Calculated properties

Ag at the Ga position (Ag_Ga) in wurtzite GaN (net spin 2 μB at charge 0 and 1 μB at charge -1) was studied in HISS (remark: such values missed their lab check), where its E_rel (q = 0, from the q = -1 geometry) equals 0.44 eV, its Huang–Rhys factor for lattice relaxation after the charge-state change -1 → 0, evaluated in charge state 0 equals 10, its effective phonon energy ħΩ in charge state 0, along the 0/-1 configuration coordinate equals 35 meV, its E_rel (q = -1, from the q = 0 geometry) equals 0.47 eV, its Huang–Rhys factor for lattice relaxation after the charge-state change 0 → -1, evaluated in charge state -1 equals 10 and its effective phonon energy ħΩ in charge state -1, along the 0/-1 configuration coordinate equals 37 meV.